Task: estimate the r²SCAN+rVV10 result for CeCuSe4Sr (P21/m).
Answer: formation energy -1.55 eV atom⁻¹

Q: What does r2SCAN give for Au2Ca2Sc (P4/mbm)?
A: The fraction of daylight transmitted by a 10-nm-thick film is 31 %, the hyperbolic window width is 0.00 eV and the mean imaginary dielectric constant ε₂ due to interband transitions at wavelengths of 800 to 2500 nm is 40.

Q: What does r2SCAN give for Ca4Ta2O9 (P21/c)?
A: The K/μ is 1.83, the longitudinal wave speed cL is 6.49 km s⁻¹, the transverse elastic wave velocity vt is 3.64 km s⁻¹, the Debye sound velocity vD is 4.06 km s⁻¹, the TD is 517 K and the theoretical minimum κL is 1.4 W/(m K).

Q: What does HSE06 give for C18H8N4O2 (C2/m)?
A: The calculated Eg (direct) is 2.79 eV and the calculated band gap with SOC is 2.79 eV.